Simulation summary

compound & case & method & In-N distance (bond to the leaving group) [Å] \\
\hline
the intermediate in the aqueous cleavage of the In-N bond of In(OH)2(H2O)-NHIn(OH)2(H2O) (a cluster model of InN) by H3PO4 & 3 further explicit waters, etchant at 1 mol/L, a path on which the metal first binds the new group; at this point: with the bond whole and a new group other than water on the metal & B3LYP-D4/C-PCM & 2.193 \\